First-principles data

Q: What does r²SCAN-L give for Al6NP5 (P3m1)?
A: The hole mass (harmonic mean over directions) is 0.448 m_e.

Measurements on CsBH4 (Fm-3m) find a refractive index of 1.498 (at 589 nm).
Q: What does r2SCAN give for CsBH4 (F-43m)?
A: The lowest optical phonon at the zone centre (negative if imaginary) is 153.8 cm⁻¹, the mean electronic relative permittivity is 2.262, the long-wavelength refractive index (mean over directions) is 1.504 and the birefringence (extraordinary less ordinary index) is 0.000.

Q: What does PBEsol give for the Mn-Fe compound MnFe (P-6m2)?
A: The bulk modulus is 321 GPa.

Q: What does rev-vdW-DF2 give for the W-Ta-Pt compound WTa2Pt (P4/mmm)?
A: The volume is 17 Å³/atom.